Simulation summary

[PBE0-D3(BJ)//ωB97X-D3(BJ)] exit-channel complex of the gas-phase VOCl3 + AlI3 → VOCl2I + AlClI2 ligand exchange, multiplicity: singlet (remark: not checked against measurements): enthalpy at 298 K relative to the separated reactants = -79.7 kJ/mol
[r2SCAN meta-GGA] wurtzite ZnO [P63mc], Te on O's site, net spin 0 μB at charge +2 and 1 μB at charge +1 (remark: one vibration describes it poorly; one charge would lose its carrier to a band; such values missed their lab check): effective phonon energy (charge +2, along the +2/+1 configuration coordinate) = 30 meV, effective phonon energy (charge +1, along the +2/+1 configuration coordinate) = 27 meV
[PBEsol on HSE06 geometries] alpha-quartz SiO2 [P3221], Sn on Si's site next to interstitial Cu, charge 0, spin 1/2, about C1 symmetry, nucleus: Cu with 3 O at 1.97 to 2.05 Å, part of the defect, 3.0 Å from the atom with the most spin (remark: this charge is never the stable one): net spin on the atom (in its Voronoi cell) = 0.036 electrons
[HSE06 on r²SCAN geometries] amorphous In-Ga-Zn oxide (In:Ga:Zn = 1:2:1), Ga atom (bonded to 4 O; 2.46 Å from the defect) at interstitial H (charge +1; as a hydroxyl; nearest metals Ga at 2.5 Å, In at 2.7 Å, In at 3.0 Å, Zn at 3.0 Å and Ga at 3.1 Å) (remark: such values missed their lab check; a learned potential made the glass): quadrupole coupling C_Q of ⁷¹Ga = 11.2 MHz
[r2SCAN meta-GGA] a-InGaO (In:Ga = 1:2), O atom (bonded to 2 In and 1 Ga; 2.78 Å from the defect) at an O vacancy holding one H (charge -1; as H on metal; the missing O was bonded to 2 In and 1 Ga; nearest metals Ga at 1.6 Å, In at 2.4 Å, In at 2.5 Å, Ga at 3.2 Å and Ga at 3.4 Å) (remark: such values missed their lab check; a learned potential made the glass; metals trap two of the electrons, and in HSE06 such forms are almost never as stable as charge +1; includes a lasting rearrangement of the glass): quadrupole coupling C_Q of ¹⁷O = 5.43 MHz, field-gradient asymmetry η = 0.36
[r²SCAN+rVV10//rev-vdW-DF2] elementary step Cu(CH3N(CH2)CH2CH(CH3)O)* → Cu* + CH3N(CH2)CH2CH(CH3)O* on θ-CuAl2(101) with Al/Cu termination (remark: the same calculation in rev-vdW-DF2 missed its lab check; the surface itself rearranges; an earlier saddle may be higher): activation barrier from the adsorbed reactant = 0.70 eV
[r²SCAN+rVV10] bare (0001)-oriented Ru, band of the bend of CH bonded to two C and Co (mixed with the C-C stretch of CH bonded to two C and Co; the 3rd highest in wavenumber of 6 such; 2 modes per cell) at the reacting site after the step CoCp(CO)2 → Co(C5H5)(CO)* + CO*, in-plane cell area of 1.0 nm² (remark: such values missed their lab check in r2SCAN+rVV10; the product may have lower forms): harmonic wavenumber of the band's lowest mode = 1063 cm-1, harmonic wavenumber of the band's highest mode = 1070 cm-1
[HSE06 hybrid DFT] c-silicon, aluminum–selenium complex (Al(Si)–Se(Si)), spin state with total moment 0 μB for defect charge +1 and 1 μB for defect charge 0: mass-weighted displacement ΔQ between the charge states (+1/0) = 0.90 amu^½ Å, largest displacement of an atom between the charge states (+1/0) = 0.08 Å
[r2SCAN meta-GGA] amorphous In-Ga-Zn-O (In:Ga:Zn = 4:2:3), O atom (bonded to 2 In and 2 Zn; 3.91 Å from the defect) at an O vacancy with one H 2.2 Å away (charge -1; as H on metal; the missing O was bonded to 2 In and 2 Ga; the metals nearest to the vacant site are In at 1.5 Å, Zn at 1.7 Å, In at 2.3 Å, Ga at 2.8 Å and Ga at 3.7 Å) (remark: such values missed their lab check; a learned potential made the glass; metals trap two of the electrons, and in HSE06 such forms are almost never as stable as charge +1): quadrupole coupling C_Q of ¹⁷O = 2.61 MHz, field-gradient asymmetry η = 0.34
[ωB97M-V/C-PCM//B3LYP-D4] aqueous AlCl2(H2O)-NHAl(OH)2(H2O) + HF2⁻ reaction (Al–N cleavage, AlN cluster model), 3 additional explicit waters, etchant concentration 1 mol/L, via initial coordination of the entering group to the metal (remark: this method missed its lab check; includes the metal's uptake of water; the metal may hold too few waters; forms with a further bridge, which can be much lower, were left out): Gibbs energy of the reactant complex relative to the separated reactants (25 °C) = -33.4 kJ/mol, Gibbs energy of the first transition state relative to the separated reactants (Al-F forms, 25 °C) = -11.5 kJ/mol, Gibbs energy of the first intermediate relative to the separated reactants (with the bond whole and a new group other than water on the metal, 25 °C) = -59.1 kJ/mol, Gibbs energy of the second transition state relative to the separated reactants (Al-F forms and 2 H transfers, 25 °C) = -26.5 kJ/mol, Gibbs energy of the second intermediate relative to the separated reactants (with the bond whole and a new group other than water on the metal, 25 °C) = -82.8 kJ/mol, Gibbs energy of the third transition state relative to the separated reactants (Al-N breaks, 25 °C) = -46.7 kJ/mol
[r²SCAN+rVV10] Pb-substituted perovskite CaTiO3 (1 Pb on Ca sites per 8 formula units), stress-free, space group Pm, pseudocubic axes a ≤ b ≤ c (remark: not checked against measurements; the perovskite cell's tilts and polarity may come from its cation order): mean bond angle at the anions that join octahedra = 156.0 degrees, largest deviation of a cell angle from 90° = 0.7 degrees
[r2SCAN meta-GGA] an O vacancy with added H near the interface of amorphous HfO2 on amorphous SiO2, 1.5 Å into the amorphous SiO2 from interface 1 (remark: one site in one model; the defect moves or rebonds away from this site; includes a wider rearrangement of the stack; not checked against measurements): binding energy (positive if bound) relative to a free H atom (Fermi level at the CBM of amorphous HfO2) = 4.14 eV
[r2SCAN meta-GGA] alpha-Al2O3 [R-3c], C on O's site next to Mg on Al's site, in its lowest form at each charge (remark: the supercell may bias an open shell's anisotropy; not checked against measurements): slope of the formation energy with tensile biaxial strain in the (001) plane (charge 0) = -289 meV/%, slope of the formation energy with tensile strain under uniaxial stress along [100] (charge 0, minimum over orientations) = -150 meV/%, slope of the formation energy with tensile strain under uniaxial stress along [100] (charge 0, maximum over orientations) = -75 meV/%
[harmonic transition-state theory on r²SCAN+rVV10//rev-vdW-DF2] the reaction CoI* → Co* + I* on Co/Si-terminated CoSi2(110) (remark: the same calculation in rev-vdW-DF2 missed its lab check on barriers): log10 of the forward rate constant in s⁻¹ (200 °C) = 8.3, log10 of the forward rate constant in s⁻¹ (300 °C) = 8.9, log10 of the forward rate constant in s⁻¹ (400 °C) = 9.4, log10 of the backward rate constant in s⁻¹ (300 °C, per site at unit coverages) = 6.7
[RPBE on rescaled rev-vdW-DF2 geometries] one substitutional rhodium atom on the molybdenum sublattice 1.7 Å below the hexagonal MoSi2(10-11) surface terminated by silicon (remark: the same calculation in rev-vdW-DF2 missed its lab check on pure metals): substitution energy (Rh taken from solid Rh, Mo returned to solid Mo) = -0.14 eV, segregation energy (from the like site 4.6 Å deep, negative if this site is favored) = -0.47 eV
[HSE06 hybrid DFT] ferroelectric orthorhombic hafnium oxide, indium dopant on a hafnium site (In(Hf)), charge -2, spin 1/2, about C1 symmetry, nucleus: Hf with 7 O at 2.03 to 2.29 Å, 3.67 Å from the atom with the most spin (remark: this charge is never the stable one; the electron may be partly the host's own; the isotropic part lacks core polarization): isotropic ¹⁷⁷Hf hyperfine coupling a = 6.93 MHz, axial ¹⁷⁷Hf hyperfine coupling b (A∥ = a + 2b) = -0.32 MHz
[RPBE] O vacancy near the interface of HfO2/SiO2 on Si(001) (model 2), 0.5 Å into the amorphous SiO2 from interface 1, the upper (001) face of Si against SiO2, total charge 0, reaction: Si-Si + H2O → Si-OH + H-Si (remark: one path at one site in one model; the bonds that change differ from those named; not checked against measurements): forward barrier = 2.52 eV, reverse barrier = 1.99 eV, reaction energy (final less initial state) = 0.53 eV
[transition-state theory with Eckart tunneling on PBE0-D3(BJ)//ωB97X-D3(BJ)] homogeneous gas-phase protolytic reaction between BBr3 and CH3CH(CH3)OH producing BBr2OCH(CH3)2 and HBr (remark: the same calculation in ωB97M-V missed its lab check on rates): log10 of the rate constant in cm³ molecule⁻¹ s⁻¹ (100 °C, high-pressure limit) = -14.7, log10 of the rate constant in cm³ molecule⁻¹ s⁻¹ (200 °C, high-pressure limit) = -14.8, log10 of the rate constant in cm³ molecule⁻¹ s⁻¹ (300 °C, high-pressure limit) = -14.9, log10 of the rate constant in cm³ molecule⁻¹ s⁻¹ (400 °C, high-pressure limit) = -14.9
[RPBE//rev-vdW-DF2] AlHI on the Al-terminated (110) surface of D0₂₃ ZrAl3 (remark: the same calculation in rev-vdW-DF2 missed its lab check): formation energy (against Al(s) and HI(g)) = -1.55 eV
[LC-ωPBE-D3(BJ)/SMD//B3LYP-D4 with no outer waters] aqueous conversion of [Ce(C4H2O4)(H2O)8]⁺ (capped square antiprismatic, doublet, ligand bound by 1 carboxyl O) to [Ce(C4H2O4)(H2O)6]⁺ (square antiprismatic, doublet, ligand bound by 2 carboxyl O), balanced by liquid water; ligand, in any protonation state: maleate (remark: not checked against measurements): standard Gibbs energy change at 25 °C = -24.0 kJ/mol
[ωB97M-V/SMD//B3LYP-D4] the aqueous cleavage of the Si-Si bond of SiH2(OH)-SiH3 (a cluster model of silicon) by HF with H3O⁺, 3 further explicit waters, etchant at 1 mol/L, its parts already together, associative path (remark: this method missed its lab check; the change with temperature is unreliable): Gibbs energy barrier at 80 °C (largest rise from the reactants or any minimum reached first) = 115.1 kJ/mol, log10 of the Eyring rate per bond in s⁻¹ (80 °C, 1 mol/L of preassociated etchant) = -4.2
[r2SCAN meta-GGA] wurtzite gallium nitride [#186], boron–manganese complex (B(Ga)–Mn(Ga)), charge +2, Cs symmetry, local vibrational mode: the 2nd highest of 8 found about its light atoms: isotope shift of the harmonic wavenumber (¹⁰B in place of ¹¹B at the defect's B) = 30.4 cm-1
[r2SCAN meta-GGA] polar orthorhombic (Pca21) ZrO2 with Sn on 6.25% of the cation sites, (001) film at +2% biaxial strain, one quasi-random Zr30Sn2O64 cell, uniform polarization reversal with the polar and spacer layers swapping roles (remark: the same calculation in r2SCAN+rVV10 missed its lab check; real films switch at far lower fields): intrinsic coercive field from the path's steepest slope (forward) = 23.8 MV/cm, intrinsic coercive field from the path's steepest slope (backward) = 29.7 MV/cm
[DD-RSH-CAM] rhombohedral perovskite lanthanum aluminate, boron dopant on an aluminum site (B(Al)): distance from the B atom to its nearest neighbour, O (charge +4) = 1.44 Å, displacement of the B atom from the lattice site (charge +4) = 0.60 Å, distance from the B atom to its nearest neighbour, O (charge +2) = 1.45 Å, displacement of the B atom from the lattice site (charge +2) = 0.68 Å, distance from the B atom to its nearest neighbour, O (charge 0) = 1.38 Å, displacement of the B atom from the lattice site (charge 0) = 0.91 Å
[rev-vdW-DF2] *HCOOH → *HCOO + *H on PF3*-precovered Ir(111), 2.9 PF3* nm⁻², in-plane cell area 1.03 nm² (remark: not checked against measurements): reaction energy (each species adsorbed separately) = -0.55 eV
[HSE06 hybrid DFT] diamond-cubic Ge [Fd-3m], Ru on Ge's site, at the measured lattice, charge -1, spin 1/2, about C3v symmetry, nucleus: Ge with 1 Ru at 2.37 Å and 3 Ge at 2.45 Å, 2.37 Å from the atom with the most spin (remark: sensitive to the k-mesh; rough, as it's sensitive to the k-mesh; the isotropic part lacks core polarization): principal ⁷³Ge hyperfine value (smallest in size) = -43.4 MHz, principal ⁷³Ge hyperfine value (middle in size) = -43.4 MHz, principal ⁷³Ge hyperfine value (largest in size) = -49.7 MHz
[r2SCAN meta-GGA] amorphous In-Ga-Zn-O (In:Ga:Zn = 1:1:4), O atom (bonded to 1 In, 1 Ga and 2 Zn; 2.73 Å from the defect) at an O vacancy holding two H (charge +2; as one H on metal and a hydroxyl; the missing O was bonded to 1 In, 1 Ga and 2 Zn; nearest metals Ga at 1.9 Å, Zn at 2.0 Å, In at 2.6 Å, Ga at 3.3 Å and Zn at 3.5 Å) (remark: not checked against measurements; a learned potential made the glass; the structure isn't a minimum in HSE06; without the cell's charged background, about 0.2 eV higher per unit of positive charge; with the core hole its sign may differ): initial-state O 1s binding-energy shift (relative to its element's mean in the defect-free film) = 0.70 eV, initial-state O 1s binding-energy shift (relative to the same atom without the defect) = 0.41 eV
[HSE06 hybrid DFT] F interstitial in amorphous In-Ga-Zn-O (In:Ga:Zn = 3:1:1), mean over 5 sites with 2 In around the defect's anion, Fermi level at the conduction band minimum, against ½F2 (remark: a learned potential made the glass; not checked against measurements): formation energy (charge -1) = -2.93 eV
[RPBE on rescaled r²SCAN geometries] MoP [P-6m2], N trapped at a vacancy of Mo, N next to 3 P and 1 Mo, including the vacancy's formation, N taken from NH3 with release of H2, removed Mo referred to the pure element (remark: not checked against measurements): solution energy (without zero-point energy) = 4.87 eV, solution energy (with zero-point energy from r2SCAN) = 4.47 eV
[harmonic transition-state theory on RPBE//rev-vdW-DF2] CH3OH* → CH3* + OH* on C6H6-precovered Mo(321) (1.2 C6H6/nm²), in-plane cell area 1.67 nm²: log10 of the forward rate constant in s⁻¹ (200 °C) = 6.3, log10 of the forward rate constant in s⁻¹ (300 °C) = 7.7, log10 of the forward rate constant in s⁻¹ (400 °C) = 8.6, log10 of the backward rate constant in s⁻¹ (300 °C, per site at unit coverages) = -11.6
[r²SCAN+rVV10//rev-vdW-DF2] HCl* → Cl* + H* on Al/Ru-terminated RuAl(110) (remark: the same calculation in rev-vdW-DF2 missed its lab check; the saddle is mainly another motion than the bond's breaking; the slab's lower magnetic state isn't used): activation barrier from the adsorbed reactant = 0.03 eV, energy of the transition state relative to the gas-phase reactant = -0.47 eV
[DD-PBE0 on HSE06 geometries] hexagonal lanthanum oxide [#164], antimony dopant on a lanthanum site (Sb(La)), charge +1, spin 1/2, about C3v symmetry, nucleus: La with 7 O at 2.34 to 2.66 Å, 3.65 Å from the atom with the most spin, mean of 3 alike (remark: this charge is never the stable one): net spin on the atom (in its Voronoi cell) = 0.002 electrons